Simulation summary

Task: estimate the PBEsol ΔSCF on r²SCAN+rVV10 geometries result for a surface Ru atom (bonded to 9 Ru, and to Hf of the adsorbate; level with the adsorbate-free surface's top heavy atom) beside intact adsorbed HfCl4 on uncovered (0001) face of ruthenium (adsorbate coverage of 0.99 per nm²) (remark: its lab check passed, but had no case like this).
Answer: Ru 3d5/2 BE (vs. E_F, one-point calibration to experiment) 279.53 eV and XPS chemical shift of Ru 3d5/2 from the substrate component -0.46 eV

Q: What does r²SCAN ΔSCF on r²SCAN+rVV10 geometries give for a surface Ru atom (bonded to H, 6 Al and 4 Ru, and to C of the adsorbate; 0.1 Å above the adsorbate-free surface's top heavy atom) beside intact adsorbed HCHO on RuAl(110) (clean surface) (adsorbate coverage of 1.00 per nm²) (remark: its lab check passed, but had no case like this; its calibration, in a metal, may not carry over)?
A: The Ru 3d5/2 BE (vs. E_F, one-point calibration to experiment) is 278.88 eV.